a single Cu adatom on one layer of pseudomorphic Pd on W(110) by transition-state theory on PBEsol with r2SCAN+rVV10's prefactor (remark: not checked against measurements; the added element's arrangement is assumed) -> rate per path of hopping in the easiest direction (25 °C) 1.6e+07 s⁻¹, rate per path of hopping in the easiest direction (100 °C) 1.6e+08 s⁻¹, rate per path of hopping in the easiest direction (250 °C) 2.3e+09 s⁻¹, rate per path of hopping in the easiest direction (400 °C) 1e+10 s⁻¹
monoclinic HfO₂, substitutional phosphorus impurity at the oxygen site, O site with 3 Hf ligands, mean bond length 2.08 Å, net spin moment 1 μB when the charge is +2 and 0 μB when it is +1, metastable geometry at charge +1 by DD-r2SCAN (remark: it has rearranged away from the named sites; one charge is never the lowest (negative U); such values missed their lab check) -> emission width at 0 K (electron capture at charge +2) 0.51 eV
gaseous GaEtCl2⁺, doublet, cation of: dichloro(ethyl)gallium by ωB97X-D3(BJ) -> Hirshfeld charge on the Ga atom 0.67 e, Hirshfeld charge on the ethyl ligand 0.40 e, Hirshfeld charge on each Cl atom -0.03 e, Hirshfeld spin population on the Ga atom 0.15, Hirshfeld spin population on the ethyl ligand 0.69, Hirshfeld spin population on each Cl atom 0.08
pair of neutral Mo and Sb atoms in vacuum, lowest-energy electronic state found by scalar-relativistic r2SCAN -> energy of the next electron configuration found above the lowest (0.35 Å apart) 0.98 eV, energy of the next electron configuration found above the lowest (0.4 Å apart) 0.68 eV, energy of the next electron configuration found above the lowest (0.45 Å apart) 0.32 eV, energy of the next electron configuration found above the lowest (0.6 Å apart) 0.86 eV, energy of the next electron configuration found above the lowest (1.1 Å apart) 0.92 eV, energy of the next electron configuration found above the lowest (1.2 Å apart) 0.91 eV
RhCl(PF₃)₂ on Cl-precovered Rh(111) (6.4 Cl/nm²), 1.57 nm² of surface per periodic cell by optB88-vdW//rev-vdW-DF2 (remark: the same calculation in rev-vdW-DF2 missed its lab check on clean surfaces; it may split as it lands) -> change in adsorption energy from the clean surface (positive if weaker) 1.25 eV
initially bare Pt(110), after adsorbing 13.8 Cl per nm², 0.87 nm² cell by r2SCAN+rVV10 (remark: a rebuilt layer, which a real surface needn't reach; its electronic state is in doubt; r2SCAN+rVV10's magnetism here may be an artefact) -> mean Bader charge (added Cl bonded to 2 Pt) -0.26 e, mean Cl-Pt bond length (added Cl bonded to 2 Pt) 2.378 Å
EtCOOH adsorbed on bare TiN(100), undissociated, 0.86 molecules/nm² by r2SCAN+rVV10 (remark: at best metastable, as a reacted form is lower in r2SCAN+rVV10) -> net Bader charge on the adsorbate -0.11 e, work function change on adsorption -0.40 eV
diamond cubic Si in Fd-3m, Pt on Si's site next to Zn on Si's site, net spin 0 μB at charge 0 and 1 μB at charge -1 by DD-r2SCAN (remark: from an extrapolated curve; such barriers missed their lab check, and real ones can be far lower) -> classical capture barrier from the configuration-coordinate curves (electron capture at charge 0) 0.04 eV
dissociation step H₂(a) → 2 H(a) over Mo(110) with an adlayer of 2.7 N(CH₃)₂ per nm², 1.12 nm² of surface per periodic cell by RPBE//rev-vdW-DF2 (remark: not checked against measurements; an adsorbed state may be short-lived) -> reaction energy (each species adsorbed separately) -1.08 eV
HfZrO₄ in #7, hafnium monovacancy, polar orthorhombic phase, Hf and Zr in alternate (001) planes, charge -2, atom: O with 1 O at 1.48 Å, 1 Hf at 2.13 Å and 2 Zr at 2.27 to 2.76 Å, 2.1 Å from the defect by r2SCAN ΔSCF (remark: such values missed their lab check) -> core-level O 1s binding-energy shift (relative to the same site in the perfect crystal) 1.81 eV, core-level O 1s binding-energy shift (relative to the mean over O's sites in the perfect crystal) 1.59 eV, initial-state part of the O 1s shift (relative to the same site in the perfect crystal) 1.78 eV, final-state (screening) part of the O 1s shift (relative to the same site in the perfect crystal) 0.03 eV
wurtzite Al₀.₆₇Sc₀.₃₃N alloyed with Ca at 8.33% of the metal sites and O at 8.33% of the non-metal sites, unstressed, one Al₂₈Sc₁₆Ca₄N₄₄O₄ SQS, uniform polarity inversion across the flat-layer hexagonal state by r2SCAN+rVV10 (remark: this method missed its lab check; real films switch at far lower fields) -> intrinsic coercive field from the path's steepest slope (forward) 13.5 MV/cm, intrinsic coercive field from the path's steepest slope (backward) 12.7 MV/cm
the gas-phase dissociative ionization e⁻ + Si(tBu)F3 → Si(tBu)F2 + F⁺ + 2 e⁻ by PBE0-D3(BJ)//ωB97X-D3(BJ) (remark: not checked against measurements) -> thermochemical threshold energy at 0 K 24.16 eV
N on O's site in amorphous In-Zn oxide (In:Zn = 1:1), at an O site originally bonded to Zn at 1.96 Å, In at 2.09 Å, In at 2.14 Å, Zn at 2.22 Å, Fermi level at the conduction band minimum, against ½N2 and ½O2 by HSE (remark: a learned potential made the glass; not checked against measurements, and a related check on crystals missed; one site in one model; includes a lasting rearrangement of the glass) -> formation energy (charge +1) 4.83 eV
SiH2Cl2 adsorbed on hydroxylated monoclinic ZrO2(-111), with 4.5 bridging OH per nm², coverage 0.75 per nm², reacted: split into SiH2 (on O) and 2 × Cl (on Zr), 2 Si-Cl bonds opened by RPBE-D3//r2SCAN+rVV10 (remark: not checked against measurements; other products may be lower) -> reactive adsorption energy from the gas (negative if exothermic) -1.34 eV
zinc-blende AlAs in F-43m, B on Al's site, neutral, 1e20 defects/cm³ by HSE06 (partly with r2SCAN force constants) + T-matrix and Boltzmann transport (remark: the same calculation in r2SCAN missed its lab check) -> reduction of the lattice thermal conductivity at 300 K 44 %, added thermal resistivity at 300 K 7.9 m K/kW
a-InGaZnO₄, O atom (neighbours Ga at 1.83 Å (which has 5 O), In at 2.08 Å (6 O), In at 2.25 Å (6 O)), no defects, quench #3, broadening = 1 eV, energy calibrated to expt. ZnO peak by LAK with a full core hole on r2SCAN geometries (remark: such values missed their lab check; a learned potential made the glass) -> onset of the O K-edge absorption (where the cross-section reaches 0.25 Mb) 531.20 eV, centroid of the O K-edge absorption (over 528 to 548 eV) 538.61 eV, peak energy of the O K-edge absorption (1st of 3 peaks) 533.8 eV, peak energy of the O K-edge absorption (2nd of 3 peaks) 540.2 eV, peak energy of the O K-edge absorption (3rd of 3 peaks) 542.6 eV